compound, symmetry, case, theory, computed band gap [eV]
L12 Pd3Pt, "Pm-3m, cubic", -2% (001) biaxial strain, MS-B86bl, 0.00